DFT results

| formula | system | theory | remark | result |
|---|---|---|---|---|
| Cu2O(100) with bridging OH at an areal density of 5.6/nm², standing in for copper's native oxide | reaction C4H12NSi* + H2O → C4H13NOSi + H* at a full inhibitor layer of bis(dimethylamino)dimethylsilane (bound by SiMe2(NMe2)2 + H* → SiC4H12N* + C2H7N; 1.4 per nm²), A = 1.43 nm² per cell | rev-vdW-DF2//r2SCAN+rVV10 | r2SCAN+rVV10 missed its lab check on layers' densities and losses | energy barrier with respect to the adsorbed state 1.68 eV; transition-state energy relative to the separated reactants 1.12 eV; reaction energy to the adsorbed products, relative to the separated reactants -0.14 eV; energy of the separated products relative to the separated reactants 0.78 eV; by-product desorption energy 0.91 eV |
| otherwise H-terminated Si(001)-(2×1) | reaction Cl* + H* → HCl(g) (recombinative desorption) at neighbouring atoms of two dimers in one row (Si-Cl and C-H), A = 2.36 nm² per surface cell | HSE06-D3(BJ)//r2SCAN+rVV10 | r2SCAN+rVV10 missed its lab check on barriers; a higher saddle may lie on the way; a lower path may exist; other bonds change too; the saddle may be that of another motion; the surface rearranged as it relaxed | reaction barrier 3.47 eV; backward barrier from the adsorbed products 0.06 eV; overall reaction barrier, maximum energy rise from any state to a subsequent state, including product desorption 3.72 eV |
| bare TiN(100) slab | reaction Ru(EtCp)(dmpd) → Ru(EtCp)* + dmpd* (Ru(EtCp)(dmpd) = (2,4-dimethylpentadienyl)(ethylcyclopentadienyl)ruthenium) at a full inhibitor layer of butanethiol (bound by BuSH → C4H9S* + ½ H2; 5.6 per nm²), less one molecule per cell,, A = 1.78 nm² per cell | optB88-vdW//r2SCAN+rVV10 | not checked against measurements; from a constrained structure, not a true saddle; its electronic state is in doubt; the inhibitors move aside, over an unknown barrier; the reference layer relaxed to a lower form | energy barrier with respect to the adsorbed state 8.59 eV |
| H-covered Si(001)-2×1 | reaction GeH3SiH3(g) + H* → GeH3* + SiH4(g) (exchange with a surface group; the molecule's Ge atom gives one of its own H atoms to the leaving group, and takes the surface's) at a surface Ge atom next to Ge, 2.36 nm² cell | HSE06-D3(BJ)//r2SCAN+rVV10 | not checked against measurements | ΔE‡ relative to the adsorbed reactants 1.70 eV; transition-state energy relative to the separated reactants 1.17 eV; backward activation energy from the adsorbed product complex 1.89 eV; effective barrier with desorption included (largest climb from any state to a later one along the reaction path) 1.70 eV |
| bare Si(001)(2×1) in a four-dimer periodic model | reaction SiHCl3(g) → SiHCl2* + Cl* (dissociative adsorption; the two halves go to the two atoms of one dimer) at whichever two nearby dimer atoms give the lowest path (bare Si and bare Si), A = 1.18 nm² per surface cell | r2SCAN+rVV10 | this method missed its lab check on barriers | activation energy with respect to the adsorbed reactant 0.14 eV; transition-state energy relative to the separated reactants -0.26 eV; reverse reaction barrier 2.19 eV; overall barrier height, largest energy difference between any state and a later, higher one 0.14 eV |
| hydroxylated m-HfO2(-111) with 2.3 terminal and 2.3 bridging OH groups per nm² | reaction OH* + aniline → NHPh* + H2O (surface group's replacement), A = 1.31 nm² per surface cell | ωB97M-V//r2SCAN+rVV10 | not checked against measurements; a higher saddle may lie on the way; the barrier may be largely the molecule's release from another site | activation energy with respect to the adsorbed reactant 1.17 eV; transition-state energy relative to the separated reactants -0.50 eV; backward barrier from the adsorbed products 0.46 eV; overall reaction barrier, maximum energy rise from any state to a subsequent state, including product desorption 1.83 eV |
| bare (110) face of tungsten | reaction Hf(MeCp)2Me2 → HfC13H15* + H* + H* + CH3* (in which further bonds part too; Hf(MeCp)2Me2 = dimethylbis(methylcyclopentadienyl)hafnium), A = 1.13 nm² per cell | RPBE//r2SCAN+rVV10 | r2SCAN+rVV10 missed its lab check on barriers; a higher saddle may lie on the way; crowded by its periodic images; other bonds change too; the adsorbed molecule has a nearly broken bond | energy barrier with respect to the adsorbed state 0.19 eV |
| bare Co(0001) | reaction [C5H14NSi]* + CoCp2 → C5H5* + [C5H14NSi]Co(C5H5)* (CoCp2 = bis(cyclopentadienyl)cobalt) at a full inhibitor layer of (dimethylamino)trimethylsilane (bound by SiMe3(NMe2) → SiC5H14N* + ½ H2; 2.0 per nm²), 1.47 nm² cell | rev-vdW-DF2//r2SCAN+rVV10 | not checked against measurements; from a constrained structure, not a true saddle; its electronic state is in doubt | energy barrier with respect to the adsorbed state 2.71 eV |
| α-cristobalite SiO2(101) terminated by 4.9 non-geminal single silanol groups per nm² | reaction O-H* + SiMe3(NC4H8) → O-SiMe2(NC4H8)* + CH4 (first ligand exchange), A = 1.63 nm² per surface cell | ωB97M-V//r2SCAN+rVV10 | r2SCAN+rVV10 missed its lab check on barriers | activation energy with respect to the adsorbed reactant 1.93 eV; transition-state energy relative to the separated reactants 0.91 eV; backward barrier from the adsorbed products 2.97 eV |
| Mo(110) surface, no adsorbates or surface termination groups | reaction TiCl3* → TiCl2* + Cl* (further dissociation; following TiCl4 → TiCl3* + Cl*; the grafted Ti is bonded to three Mo of the surface), A = 1.12 nm² per surface cell | rev-vdW-DF2//r2SCAN+rVV10 | not checked against measurements | reaction barrier 0.03 eV; reverse reaction barrier 0.07 eV |
| hydrogenated amorphous silicon carbonitride (SiCN:H) with 39% H (modelled as Si36N22C28H54) | reaction Si-CH3 + H2 → Si-H + CH4 of one molecule with one Si-CH3 bond, at the bond with the lowest transition state found | PBE0-D3(BJ) on r2SCAN+rVV10 geometries | barely checked against measurements; the glass is a bond-switching model; probably about 0.2 eV too low, to judge by coupled cluster on molecules | activation energy E_a from the lowest-energy pre-reaction state at the bond 2.68 eV |
| amorphous Al2O3 with 7.2 OH per nm² | reaction Si(nBu)(OH)3 → C4H11O3Si* + H* (by O-H scission; Si(nBu)(OH)3 = butyltrihydroxysilane), 1.11 nm² cell | r2SCAN+rVV10 | this method missed its lab check on barriers; crowded by its periodic images; one patch of a glass that a learned potential made; the slab has a lower form | energy barrier with respect to the adsorbed state 0.60 eV; transition-state energy relative to the separated reactants -1.44 eV |
| bare (0001) face of ruthenium | reaction C2H5O* → C2H4O + H* at a full inhibitor layer of ethanol (bound by EtOH → C2H5O* + ½ H2; 5.7 per nm²), A = 1.57 nm² per cell | rev-vdW-DF2//r2SCAN+rVV10 | r2SCAN+rVV10 missed its lab check on layers' densities and losses | activation energy barrier 0.59 eV; reaction energy with products adsorbed -0.02 eV; overall reaction energy to the desorbed, non-interacting products 1.13 eV; by-product desorption energy 1.16 eV |
| amorphous TiO2 film surface with an areal OH density of 4.1/nm² | reaction HfCp(OMe)3 → Hf(C5H5)(OMe)2* + OMe* (HfCp(OMe)3 = (cyclopentadienyl)trimethoxohafnium), A = 1.46 nm² per cell | ωB97M-V//r2SCAN+rVV10 | r2SCAN+rVV10 missed its lab check on barriers; one patch of a glass that a learned potential made; the saddle may be that of another motion | energy barrier with respect to the adsorbed state 0.71 eV; transition-state energy relative to the separated reactants -1.69 eV |
| amorphous Si2N2O with surface concentrations [NH2] = 1.7 nm⁻², [OH] = 3.4 nm⁻² and [NH] = 3.4 nm⁻² | etch step (*NH)(*O)SiF2 + HF(g) + HF(g) → (*O)SiF3···*NH2 + HF(g) (HF adding across the Si-N back bond, with a second HF as the proton's relay; once the site has reacted with 1 HF), initial-state bond distances at the Si site: 1.58 and 1.60 Å to F, 1.62 Å to O, 1.68 Å to N, surface cell of 1.18 nm² | r2SCAN+rVV10 | this method missed its lab check on barriers; a higher saddle may lie on the way; its edge-sharing tetrahedra may be unusually reactive; one patch of a glass that a learned potential made; one site of one small amorphous model; the surface is metastable, as it has a lower form | reaction barrier measured from the adsorbed initial state 0.87 eV; transition-state energy relative to the separated reactants -0.46 eV; backward barrier from the surface-bound products 0.61 eV; effective barrier (largest energy rise from an earlier to a later state along the pathway, including desorption) 0.92 eV |
| fluorinated (10-10) facet of wurtzite-phase ZnO carrying 11.9 F per square nanometre | ligand transfer F* + Al(C2H5)3 → C2H5* + AlF(C2H5)2, which hands C2H5 to a top Zn atom (originally bonded to 4 F and 1 O), surface area of 1.34 nm² per cell | r2SCAN+rVV10 | this method missed its lab check on barriers; a higher saddle may lie on the way; a lower path may exist; a structure isn't fully relaxed; its electronic state is in doubt; the surface is metastable, as it has a lower form | reaction barrier with respect to the adsorbed reactant 0.14 eV |
| H-passivated GaN(0001) (2×2) surface with N adatoms | reaction CH3(g) + H* → CH4(g) (abstraction by a radical) at a surface N adatom, A = 1.05 nm² per surface cell | RPBE//r2SCAN+rVV10 | r2SCAN+rVV10 missed its lab check on barriers; a higher saddle may lie on the way; an electron probably moves on adsorption; the barrier may be largely the molecule's release from another site; the surface has already gained unpaired spins | activation energy with respect to the adsorbed reactant 0.83 eV |
| organosilicate glass (SiCOH) with CH2 as a quarter of its bridges (modelled as Si32C16O48H32) | reaction Si-O + NH3 → Si-NH2 + H-O of one molecule with one Si-O bond, at the bond with the lowest transition state found | rev-vdW-DF2 on r2SCAN+rVV10 geometries | barely checked against measurements; the glass is a bond-switching model; probably about 0.2 eV too low, to judge by coupled cluster on molecules | activation energy E_a from the lowest-energy pre-reaction state at the bond 1.25 eV |
| a-WO3 surface (4.1 OH nm⁻²) representing the native oxide of tungsten | reaction MoOCl4 → MoOCl3* + Cl*, A = 1.46 nm² per cell | rev-vdW-DF2//r2SCAN+rVV10 | r2SCAN+rVV10 missed its lab check on barriers; one patch of a glass that a learned potential made | energy barrier with respect to the adsorbed state 0.60 eV; transition-state energy relative to the separated reactants -0.19 eV |
| H-covered GaN(0001) surface | reaction H* + H* → H2(g) (recombinative desorption) at two neighbouring top atoms (B-H and Ga-H), H-covered to 0.75 monolayer, 1.05 nm² periodic surface cell | rev-vdW-DF2//r2SCAN+rVV10 | r2SCAN+rVV10 missed its lab check on barriers | reaction barrier 1.83 eV; backward barrier from the adsorbed products 0.47 eV |
| Pt(111) + 5.6 Cl nm⁻² (terrace) | etch step *PtCl2 + *Cl → PtCl3(g) (the Pt is an adatom, and takes Cl from the terrace), surface area of 1.07 nm² per cell | rev-vdW-DF2//r2SCAN+rVV10 | not checked against measurements; its electronic state is in doubt | activation energy E_a 0.42 eV; backward barrier from the adsorbed product state 0.51 eV |
| amorphous Si3N4 with 4.3 NH2 and 4.3 NH per nm² | reaction SiMe2Cl2 → SiC2H6Cl* + Cl* (SiMe2Cl2 = dichlorodimethylsilane), 1.16 nm² cell | HSE06-D3(BJ)//r2SCAN+rVV10 | r2SCAN+rVV10 missed its lab check on barriers; its edge-sharing tetrahedra may be unusually reactive; one patch of a glass that a learned potential made; the slab has a lower form | energy barrier with respect to the adsorbed state 0.88 eV; transition-state energy relative to the separated reactants 0.10 eV |
| bare Rh(111) | reaction MoO2Cl* → MoO2* + Cl* (further dissociation; following MoO2Cl2 → MoO2Cl* + Cl*; the grafted Mo is bonded to three Rh of the surface), 0.99 nm² cell | RPBE//r2SCAN+rVV10 | not checked against measurements; its electronic state is in doubt; r2SCAN+rVV10's magnetism here may be an artefact | reaction barrier 0.67 eV; reverse reaction barrier 0.01 eV |
| amorphous InGaZnO4 film surface with an areal OH density of 6.9/nm² | reaction Ru(tmm)(CO)3 → Ru(tmm)(CO)2* + CO (Ru(tmm)(CO)3 = tricarbonyl(trimethylenemethane)ruthenium), A = 1.16 nm² per cell | rev-vdW-DF2//r2SCAN+rVV10 | r2SCAN+rVV10 missed its lab check on barriers; one patch of a glass that a learned potential made; the slab has a lower form | energy barrier with respect to the adsorbed state 1.64 eV; transition-state energy relative to the separated reactants 0.92 eV |
| model native oxide of Mo: a-MoO3, 4.1 OH nm⁻² | reaction O-H* + Hf(NMe2)4 → O-Hf(NMe2)3* + HNMe2 (Hf(NMe2)4 = tetrakis(dimethylamido)hafnium) at a full inhibitor layer of acetic acid (bound by AcOH + OH* → C2H3O2* + H2O; 4.1 per nm²), less one molecule per cell,, A = 1.46 nm² per cell | r2SCAN+rVV10 | not checked against measurements; a structure isn't fully relaxed; from a constrained structure, not a true saddle; its electronic state is in doubt; one patch of a glass that a learned potential made; the reference layer relaxed to a lower form; the true top may be higher | energy barrier with respect to the adsorbed state 0.17 eV |